Calculated properties

| Crystal | Space group | Method | Remark | Result |
|---|---|---|---|---|
| NdAlGe | I4_1md, #109 | r2SCAN, with independent particles | - | extinction coefficient k of the film at 193 nm 2.33; film RI at 193 nm 1.15; thickness giving an optical density (OD) of 3 at a wavelength of 193 nm 48 nm |
| Dy2VO5 | P2_1/c, #14 | r2SCAN+U | 4f moments left out | max. atomic moment 0.71 Bohr magnetons; net magnetization 0.00 T; min(E_non-FM) − EFM -2 meV per magnetic atom |
| SmTaN2 | P6_3/mmc, #194 | r²SCAN | - | G-modulus 154 GPa; elastic modulus 385 GPa |
| Mg2SnSiP4 | I-4, #82 | r2SCAN+rVV10 | - | lattice thermal conductivity along the most conductive direction at 300 K (BTE, r2SCAN) 16.61 W/(m K) |